Calculated properties

tetragonal Eu1 Ge1 H1 Rh1 (P4/nmm, no. 129) was studied in r²SCAN, where its energy of formation equals -0.8 eV/atom.